When a sheet of Sn5Ge3O8 (Pmm2) (2 layers) is calculated with rev-vdW-DF2 (remark: doubtful), the electron affinity χ is 3.89 eV.
When the (001) surface of InAlSe2 (C2/c) (9.8 Å film) is calculated with TASK, the electron affinity χ is 2.89 eV.
We ran GGA-PBEsol on the (11-20) surface of NaLiCuF6 (P312) (5.0 Å film) and found that its electron affinity χ is 7.32 eV.
We ran HSE on the (10-10) face of Na3Sr3Sb2Bi (P-62m) (21.3 Å film) and found that its electron affinity χ is 2.16 eV.
When the (100) face of sodium monouranate (Pbam) (8.5 Å film) is calculated with GGA-PBEsol, the electron affinity χ is 4.05 eV.
When the (110) face of copper molybdate (Cmcm) (4.8 Å film) is calculated with GGA-PBEsol, the electron affinity χ is 7.06 eV.
We ran TASK on the (111) face of Rb2ReI6 (Fm-3m) (6.5 Å film) (remark: not the ground state) and found that its electron affinity χ is 3.59 eV.
When the (11-20) surface of Rb2K2CdP2 (R-3m) (8.7 Å film) is calculated with r²SCAN, the electron affinity χ is 2.16 eV.
When the (010) face of ordered Sn0.5Ge0.25Si0.25 (P2_1/m) (6.4 Å film, hydrogen-capped) is calculated with r²SCAN, the electron affinity χ is 3.35 eV.
When the (100) face of MgAg2GeS4 (I-4) (5.6 Å film) is calculated with LDA, the electron affinity χ is 4.32 eV.
We ran r2SCAN+D3(BJ)-ATM on the (10-10) face of CsVI3 (P6_3/mmc) (6.9 Å film) (remark: not the ground state) and found that its electron affinity χ is 2.21 eV.
We ran r2SCAN+D3(BJ) on an isolated sheet of HfTiS2Se2 (Pm) (1 layer) and found that its electron affinity χ is 5.45 eV.
When the (100) face of KHSe3 (P-1) (12.6 Å film) is calculated with LDA, the electron affinity χ is 3.99 eV.
We ran GGA-PBEsol on the (11-20) surface of InGaAl3Sb5 (R3m) (8.8 Å film) and found that its electron affinity χ is 4.11 eV.
We ran HSE12 on the (110) surface of Cu2HgGeS2Se2 (Fmm2) (8.4 Å film) and found that its electron affinity χ is 5.69 eV.
We ran HSE06+D3 on a sheet of BSe (P-3m1) (2 layers) and found that its electron affinity χ is 2.50 eV.
When the (10-11) surface of Li2CaAg2P2 (R-3m) (7.3 Å film) is calculated with r2SCAN+D4+SOC, the electron affinity χ is 2.89 eV.
We ran GGA-PBEsol on the (11-20) surface of Ge2HfTiO6 (R3m) (5.6 Å film) and found that its electron affinity χ is 3.08 eV.
We ran SG4 on the (100) face of Al4PAs2Sb (I-42m) (5.7 Å film) and found that its electron affinity χ is 4.73 eV.
We ran mBEEF on the (010) face of Ga6P5Sb (Cm) (5.9 Å film) and found that its electron affinity χ is 4.93 eV.
We ran GGA-PBEsol on the (110) face of HgGeSe (Pmn2_1) (9.9 Å film) and found that its electron affinity χ is 4.33 eV.
When the (11-20) face of BaGaGeH (P3m1) (4.3 Å film) is calculated with r2SCAN+D3(BJ), the electron affinity χ is 2.90 eV.
When the (101) face of AuGaSe2 (I-42m) (10.3 Å film) is calculated with GGA-PBEsol, the electron affinity χ is 4.16 eV.
We ran LDA on a (100) film of Cs3Rb2I5 (about 8 Å thick ({211} on the underlying cubic axes)) and found that its electron affinity χ is 2.27 eV.